| compound | space group | case | method | remark | result |
|---|---|---|---|---|---|
| GeO | Pca21 | Mg_{Ge} defect | r²SCAN+rVV10 with HSE06 band edges | - | unpaired-spin count for q = 0 0.00; unpaired-spin count for q = -1 1; unpaired-spin count for q = -2 0.00 |
| Be2SnGeP4 | I-4 | Be vacancy, site 2c at 0 0.5 0.25 | r²SCAN with HSE06 band edges | further charges may be stable | unpaired-spin count for q = +2 0.00; unpaired-spin count for q = +1 1; unpaired-spin count for q = -1 1; unpaired-spin count for q = -2 0.00 |
| GaAl2As3 | Cc | As_{Al} defect, site 4a at 0.5 0.08 0.5 | r²SCAN with HSE06 band edges | - | unpaired-spin count for q = +2 0.00; unpaired-spin count for q = +1 1; unpaired-spin count for q = 0 0.00; unpaired-spin count for q = -1 1 |
| In2MoO4(TeO3)2 | P21/c | Mo_{Te} defect, site 4e at 0.39 0.23 0.76 | r²SCAN+rVV10 with HSE06 band edges | - | unpaired-spin count for q = +2 0.00; unpaired-spin count for q = +1 1; unpaired-spin count for q = 0 2; unpaired-spin count for q = -1 3; unpaired-spin count for q = -2 0.00; unpaired-spin count for q = -3 1 |
| ordered GaSb0.125As0.875 | F-43m | Sb_{Ga} defect, site 16e at 0.62 0.62 0.62 | r²SCAN with HSE06 band edges | further charges may be stable | unpaired-spin count for q = +2 0.00; unpaired-spin count for q = +1 1; unpaired-spin count for q = 0 0.00 |
| 1T-HfS2 | P-3m1 | W_{Hf} defect | r²SCAN+rVV10 with HSE06 band edges | - | unpaired-spin count for q = +2 0.00; unpaired-spin count for q = +1 1; unpaired-spin count for q = 0 2; unpaired-spin count for q = -1 3 |
| Cd3BeTe4 | I-42m | Be vacancy | r²SCAN+rVV10 with HSE06 band edges | - | unpaired-spin count for q = 0 0.00; unpaired-spin count for q = -1 1; unpaired-spin count for q = -2 0.00 |
| MgTa2O6 | Pbcn | O_{i} defect | r²SCAN with HSE06 band edges | - | unpaired-spin count for q = +3 1; unpaired-spin count for q = +2 0.00; unpaired-spin count for q = +1 1; unpaired-spin count for q = 0 0.00; unpaired-spin count for q = -2 0.00 |
| Na3SbO3 | I-43m | Cr on Sb's site | r²SCAN with HSE06 band edges | - | unpaired-spin count for q = 0 3; unpaired-spin count for q = -1 2 |
| PtOF2 | Pca21 | Cl_{O} defect | r²SCAN+rVV10 with HSE06 band edges | further charges may be stable | unpaired-spin count for q = +1 0.00; unpaired-spin count for q = 0 1 |
| HfW2O8 | P213 | F on O's site, site 4a at 0.48 0.48 0.48 | r²SCAN with HSE06 band edges | further charges may be stable | unpaired-spin count for q = +1 0.00; unpaired-spin count for q = 0 1 |
| AgBiSCl2 | Cmcm | S_{Cl} defect | r²SCAN with HSE06 band edges | - | unpaired-spin count for q = +1 0.00; unpaired-spin count for q = 0 1; unpaired-spin count for q = -1 0.00 |
| Zn3InGaO6 | R3m | Fe on Zn's site, site 3a at 0 0 0.12 | r²SCAN with HSE06 band edges | further charges may be stable | unpaired-spin count for q = +2 4; unpaired-spin count for q = +1 5 |
| MgHgSn2P4 | I-4 | V_{Sn} defect, site 2d at 0 0.5 0.75 | r²SCAN+rVV10 with HSE06 band edges | - | unpaired-spin count for q = +2 0.00; unpaired-spin count for q = +1 1; unpaired-spin count for q = 0 0.00 |
| 2H-WS2 | - | N_{i} defect | r²SCAN+rVV10 with HSE06 band edges | - | unpaired-spin count for q = 0 1; unpaired-spin count for q = -1 0.00 |
| anatase (TiO2) | - | Ni_{i} defect | r²SCAN with HSE06 band edges | further charges may be stable | unpaired-spin count for q = +4 2; unpaired-spin count for q = +3 1; unpaired-spin count for q = +1 1 |